When randomly placed Nb atoms on Al sites in RuAl (Pm-3m) (6.1 per 100 lattice sites, or 12% of the Al sites, atoms at rest, averaged over directions) is calculated with LDA + Kubo-Greenwood on PBEsol geometries, the ρ0 is 28.1 μΩ-cm and the ρ_res/c (c = defect concentration) is 4.6 μΩ cm per % of sites. We ran PBEsol + Kubo-Greenwood on random substitution of tantalum by rhenium in Ta (Im-3m) (12.0 defects per 100 lattice sites, static lattice, directionally averaged) and found that its ρ0 is 10.7 μΩ-cm and its ρ_res/c (c = defect concentration) is 0.89 μΩ cm per % of sites.